Simulation summary

Q: What does hybrid DFT (HSE06) give for hexagonal BaGe₄O₉ in P-6c2?
A: The calculated band gap E_g is 4.9 eV.

Q: What does hybrid DFT (HSE06) give for Zn3Al2Te6 in C2?
A: The calculated band gap E_g is 2.5 eV.

Task: estimate the GW (G₀W₀@r2SCAN) result for rock-salt ScN.
Answer: calculated band gap E_g 1.1 eV
When it is measured, the band gap is 0.9 eV.

Q: What does DFT (r2SCAN) give for monoclinic Pr₄Co₂Sn₅ in C2/m (remark: 4f levels left out)?
A: The calculated band gap E_g is 0.0 eV.

Task: estimate the DFT (r2SCAN) result for monoclinic Sr₃Zn₂P₄ in C2/m.
Answer: calculated band gap E_g 0.0 eV

Task: estimate the hybrid DFT (HSE06) result for hexagonal Bi₂Ge₃O₉ in P6₃/m.
Answer: calculated band gap E_g 4.5 eV

Q: What does hybrid DFT (HSE06) give for AgAlSnSe4 in I-4?
A: The calculated band gap E_g is 2.1 eV.
Experimentally, AgAlSnSe4 (tetragonal) has a band gap of 1.85 eV.

Q: What does hybrid DFT (HSE06) give for chalcopyrite LiInTe2 in I-42d?
A: The calculated band gap E_g is 2.3 eV.
When it is measured, the band gap is 1.46 eV (chalcopyrite).